DFT results

DFT-HSE06 gives KMnCl3(100) (space group P4/mbm) (10.3 Å thick) (remark: not the ground state) an electron affinity (EA) of 2.7 eV.